DFT results

Formula	Space group	Functional	Energy of the trivalent state relative to the divalent state [eV per ion]	Relative volume decrease for the 2+ → 3+ valence transition [%]
Eu$_2$RhH$_4$	I4/mmm	r²SCAN+U	0.57	9.9
EuRh$_2$Sb	Cmcm	r²SCAN+U	0.17	3.1